First-principles data

Crystal  Space group  Case  Theory  Remark  Result
amorphous SiO2 with 4.1 OH per nm²  -  C atom (in a molecule with no bond to the surface; bonded to 3 H and C; C-C 1.50 Å; one of 2 alike) of intact adsorbed (2,4-dimethylpentadienyl)(ethylcyclopentadienyl)ruthenium, coverage 0.69 per nm²  PBEsol ΔSCF on r2SCAN+rVV10 geometries  not checked against measurements; one small patch, and a learned potential made the glass; the surface is metastable, as it has a lower form  core-level C 1s binding-energy shift (relative to C bonded to 3 H and C in gaseous Ru(EtCp)(dmpd), C-C 1.50 Å) 0.04 eV
amorphous HfO2 with 6.7 OH groups/nm²  -  C atom (in C6H18N3Zr; bonded to 3 H and N; one of 6 alike) of the adsorbed product of the step O-H* + Zr(NMe2)4 → O-Zr(NMe2)3* + HNMe2, adsorbed at a surface density of 0.84 × 10¹⁴ per cm²  r2SCAN ΔSCF on r2SCAN+rVV10 geometries  not checked against measurements; one small patch, and a learned potential made the glass; the product may have lower forms  C 1s chemical shift relative to C bonded to 3 H and N in gaseous tetrakis(dimethylamido)zirconium, averaged over 8 such atoms -1.25 eV; initial-state part of the C 1s shift (relative to C bonded to 3 H and N in gaseous Zr(NMe2)4, a mean over 8 such atoms) -0.18 eV; core-hole screening (final-state) term of the C 1s binding energy shift w.r.t. C with 3 H and one N neighbors in gas-phase TDMAZ, a mean over 8 such atoms -1.07 eV
clean (10-10) surface of AlN  -  C atom (in C4F3; bonded to F and C, and to N of the surface) of reacted hexafluorobutadiene (split into 3 × F (on Al) and C4F3 (on Al and N)), adsorbed at a surface density of 1.08 × 10¹⁴ per cm²  PBEsol ΔSCF on r2SCAN+rVV10 geometries  not checked against measurements; other products may be lower; less sure, as electrons probably drifted into a level that the hole pulls down  C 1s binding energy shift relative to C bonded to 2 F and C in gas-phase C4F6 -2.78 eV
amorphous Si3N4 with areal densities of 4.3 × 10¹⁴ NH2/cm² and 4.3 × 10¹⁴ NH/cm²  -  C atom (in a molecule with no bond to the surface; bonded to 3 H and Si; one of 2 alike) of intact adsorbed SiMe2(NMe2)2, adsorbed at a surface density of 0.86 × 10¹⁴ per cm²  r2SCAN ΔSCF on r2SCAN+rVV10 geometries  not checked against measurements; one small patch, and a learned potential made the glass; the surface is metastable, as it has a lower form  C 1s binding energy shift relative to C bonded to 3 H and one Si in gas-phase SiMe2(NMe2)2 -0.57 eV; C 1s XPS binding energy shift due to initial-state effects, relative to C attached to 3 H and Si in bis(dimethylamino)dimethylsilane (BDMADMS) vapor 0.16 eV; relaxation part of the C 1s BE shift with respect to C bonded to 3 H and one Si in gas-phase BDMADMS -0.73 eV
Ru(0001), with a quarter layer of O in hcp hollows (2×2)  -  C atom (bonded to 3 H and N; one of 4 alike) of intact adsorbed Mo(NtBu)2(NMe2)2, coverage 0.57 per nm²  r2SCAN ΔSCF on r2SCAN+rVV10 geometries  not checked against measurements  core-level C 1s binding-energy shift (relative to C bonded to 3 H and N in gaseous Mo(NtBu)2(NMe2)2, after adding the adsorbate-free surface's work function) -0.82 eV; initial-state part of the C 1s shift (relative to C bonded to 3 H and N in gaseous Mo(NtBu)2(NMe2)2, after adding the adsorbate-free surface's work function) 1.16 eV; final-state (screening) part of the C 1s shift (relative to C bonded to 3 H and N in gaseous Mo(NtBu)2(NMe2)2, after adding the adsorbate-free surface's work function) -1.98 eV
Mo(110)-(2×1) with 0.5 ML of O in threefold hollow sites  -  C atom (bonded to 2 H, O and C; C-O 1.47 Å, C-C 1.51 Å; one of 2 alike) of intact adsorbed Si(OEt)4, adsorbed at a surface density of 0.89 × 10¹⁴ per cm²  r2SCAN ΔSCF on r2SCAN+rVV10 geometries  not checked against measurements; at best metastable, as a reacted form is lower  core-level C 1s binding-energy shift (relative to C bonded to 2 H, O and C in gaseous Si(OEt)4, after adding the adsorbate-free surface's work function) -0.46 eV; initial-state part of the C 1s shift (relative to C bonded to 2 H, O and C in gaseous Si(OEt)4, after adding the adsorbate-free surface's work function) 1.75 eV; final-state (screening) part of the C 1s shift (relative to C bonded to 2 H, O and C in gaseous Si(OEt)4, after adding the adsorbate-free surface's work function) -2.21 eV
amorphous Al2O3 with 7.2 OH groups/nm²  -  C atom (in C12H33HfN4; bonded to 3 H and C; 3.8 Å above the adsorbate-free surface's top heavy atom; one of 3 alike) of reacted Hf(NEtMe)4 (turned into C12H33HfN4 (with H from the slab, on O)), adsorbed at a surface density of 0.45 × 10¹⁴ per cm²  HSE06 ΔSCF on r2SCAN+rVV10 geometries  not checked against measurements; one small patch, and a learned potential made the glass; the surface is metastable, as it has a lower form; other products may be lower  carbon 1s core-electron binding energy shift (ΔCEBE) from the C site with 3 H and one C as bonded neighbours in an isolated TEMAH molecule 0.02 eV
SiO2 film on (1-100)-oriented 4H-SiC  -  C atom (bonded to 1 C at 1.66 Å and 3 Si at 1.88 to 1.94 Å; bonded to the added C; 1.3 Å into the 4H-SiC from the interface) at C on Si's site (charge 0; 2.0 Å into the 4H-SiC from the interface) in a stack  HSE06 ΔSCF  atoms' shifts narrowly missed their lab check; one small model of the interface  ΔBE (C 1s, same atom, with defect minus without) 0.65 eV
4H-SiC  P6_3mc, no. 186  fluorine-carbon pair (FC–CSi), 4H polytype, charge -3, on the Si site with 4 C at 1.89 to 1.90 Å, atom: C with 3 Si at 1.76 to 1.77 Å, 2.4 Å from the defect  PBEsol ΔSCF on r2SCAN geometries  such values missed their lab check  C 1s core-level shift relative to the same site in the perfect crystal -3.08 eV; ΔE_B(C 1s) relative to the perfect-crystal C site average -3.06 eV
Ir(111)-(2×2)-O (θ = 1/4, fcc sites)  -  C atom (bonded to 3 H and Si; one of 3 alike) of intact adsorbed SiMe3(NMe2), adsorbed at a surface density of 0.98 × 10¹⁴ per cm²  RPBE ΔSCF on r2SCAN+rVV10 geometries  not checked against measurements; at best metastable, as a reacted form is lower  core-level C 1s binding-energy shift (relative to C bonded to 3 H and Si in gaseous SiMe3(NMe2), after adding the adsorbate-free surface's work function) -0.25 eV